First-principles data

r2SCAN gives Ge substituting for C (next to 3 Nb and 3 V) in Ta₂NbV₂C₅ [R3̄m] (1 in 20) (remark: doubtful: the cells may differ in a second way, such as a distortion that only some of them made, so their differences needn't come from the stated change) a density of states within about 0.4 eV of the Fermi level of 0.349 states/eV per atom.
r2SCAN predicts that neutral Mg on the Y site in ZnCuAgY₃Mg₃ [P6̄] (27-atom cell) has a density of states within about 0.4 eV of the Fermi level of 0.723 states/eV per atom.
r2SCAN predicts that a neutral Pd vacancy (next to 6 Ga and 3 U) in UPdGa [P31m] (27-atom cell) has a density of states within about 0.4 eV of the Fermi level of 1.069 states/eV per atom, a spin polarisation near the Fermi level of 50.02 %, a net spin moment of the cell of 23.63 μB and a largest spin moment on one atom of 2.358 μB.
PBEsol predicts that a neutral B interstitial in LaYSbO2 [I4mm] (25-atom cell) has a density of states within about 0.4 eV of the Fermi level of 0.114 states/eV per atom.
PBEsol gives Zr substituting for Hf (site 3 of 4) in ordered HfTa₀.₂₅Nb₀.₇₅N₂ [Pm] (1 in 8) a density of states within about 0.4 eV of the Fermi level of 0.277 states/eV per atom.
r2SCAN predicts that Ga₁₀RhIr₃Ba₂ [Cm] has a density of states within about 0.4 eV of the Fermi level of 0.416 states/eV per atom.
BEEF-vdW predicts that neutral interstitial La in RhRu₃La₂Ge₄ [P4̄m2] (30-atom cell) has a density of states within about 0.4 eV of the Fermi level of 0.485 states/eV per atom.
r2SCAN gives a neutral Zr vacancy in ZrCo2Zn [Fm-3m] (32-atom cell) a density of states within about 0.4 eV of the Fermi level of 0.627 states/eV per atom.
r2SCAN gives a neutral In-on-La antisite (8-fold site) in La3YIn4 [P4/mmm] (32-atom cell) a density of states within about 0.4 eV of the Fermi level of 0.685 states/eV per atom.
SG4 gives As substituting for O (next to 1 Ru) in layered perovskite Sr2RuO4 [I4/mmm] (1 in 20) a density of states within about 0.4 eV of the Fermi level of 0.596 states/eV per atom.
GFN1-xTB (tight binding) gives Ga substituting for W in NbW2MoS8 [Imm2] (1 in 4) (remark: doubtful: it relaxed to a cell whose proportions differ from the given one's by over 8%) a density of states within about 0.4 eV of the Fermi level of 0.571 states/eV per atom.
r²SCAN+SOC predicts that Hf substituting for Y (next to 2 Pt, 1 S and 3 Se) in Y4PtSe2S [P2/m] (1 in 16) has a density of states within about 0.4 eV of the Fermi level of 0.502 states/eV per atom.
HSEsol gives Ru2NiAl2 [I4mm] a density of states within about 0.4 eV of the Fermi level of 0.685 states/eV per atom.
r2SCAN gives ordered Hf₀.₂₅Zr₀.₇₅N [P4/mmm] a density of states within about 0.4 eV of the Fermi level of 0.324 states/eV per atom.
HSE03 gives a neutral Au-on-Ga antisite (site 1 of 3) in Ni4AuGa3 [P4/mmm] (32-atom cell) a density of states within about 0.4 eV of the Fermi level of 0.363 states/eV per atom.
WC gives CuMoTiZr [F4̄3m] a density of states within about 0.4 eV of the Fermi level of 0.788 states/eV per atom.
PBEsol predicts that Cu substituting for Zn in ZnCaSi [P6₃/mmc] (1 in 8) has a density of states within about 0.4 eV of the Fermi level of 0.247 states/eV per atom.
HSE06 gives Br substituting for Se in Sc₅Se₄ [I4/m] (1 in 12) a density of states within about 0.4 eV of the Fermi level of 0.614 states/eV per atom.
r²SCAN+rVV10 gives MnPd9Au2 [P4/mmm] a density of states within about 0.4 eV of the Fermi level of 0.930 states/eV per atom, a spin polarisation near the Fermi level of -14.64 % and a largest spin moment on one atom of 4.263 μB.
HSE03 gives NiRh₂Mg [I4̄m2] (remark: doubtful: the average over energy may be far from the value at the Fermi level itself, and can even change the other way) a density of states within about 0.4 eV of the Fermi level of 0.683 states/eV per atom.
r2SCAN gives Cd substituting for Pd in SrPdIn [Pnma] (1 in 8) a density of states within about 0.4 eV of the Fermi level of 0.476 states/eV per atom.
HSE06 gives a neutral Zn vacancy (site 2 of 4) in Hf3CuZn8 [Cm] (36-atom cell) a density of states within about 0.4 eV of the Fermi level of 0.511 states/eV per atom.
HSE06 gives a neutral vacancy on the Sb sublattice (4-fold site) in AgPd₄La₂Sb₃ [P4̄m2] (30-atom cell) a density of states within about 0.4 eV of the Fermi level of 0.393 states/eV per atom.
PBEsol gives a neutral Fe vacancy (site 2 of 2) in angelellite (Fe4As2O11) [P-1] (34-atom cell) (remark: not the ground state; doubtful: the moment doesn't fit the electron count, so bands are partly filled on this k-mesh) a density of states within about 0.4 eV of the Fermi level of 0.417 states/eV per atom, a spin polarisation near the Fermi level of -42.81 %, a net spin moment of the cell of 29.78 μB and a largest spin moment on one atom of 3.761 μB.
r²SCAN+SOC predicts that Ir substituting for Ti in L12 Al₃Ti (11.1% Ir) has a density of states within about 0.4 eV of the Fermi level of 0.476 states/eV per atom.
r²SCAN+rVV10 predicts that Pt substituting for Ir in Ir₂MnTa [P4/mmm] (1 in 16) has a density of states within about 0.4 eV of the Fermi level of 0.566 states/eV per atom, a spin polarisation near the Fermi level of -25.20 %, a net spin moment of the cell of 28.7 μB and a largest spin moment on one atom of 3.693 μB.
HSEsol gives CuZr₄Mg [P4/mmm] a density of states within about 0.4 eV of the Fermi level of 0.634 states/eV per atom.
r2SCAN gives a neutral O interstitial defect in Au₄YCa₃ [Im3̄m] (32-atom cell) a density of states within about 0.4 eV of the Fermi level of 0.553 states/eV per atom.
r²SCAN+SOC predicts that BiInSc₄N₂ [P6̄m2] has a density of states within about 0.4 eV of the Fermi level of 0.472 states/eV per atom.
LDA predicts that Bi substituting for Sn (6-fold site) in Sn₂In₃AgS₈ [R3m] (1 in 4) has a density of states within about 0.4 eV of the Fermi level of 0.084 states/eV per atom.
r²SCAN+D3(BJ) predicts that a neutral F interstitial defect in TaHf₄Se₅Te₅ [P3m1] (45-atom cell) (remark: doubtful: the cells may differ in a second way, such as a distortion that only some of them made, so their differences needn't come from the stated change) has a density of states within about 0.4 eV of the Fermi level of 0.226 states/eV per atom.
vdW-DF-cx predicts that Ni substituting for Cu in AuCu2InSn4 [P-3m1] (1 in 8) has a density of states within about 0.4 eV of the Fermi level of 0.421 states/eV per atom.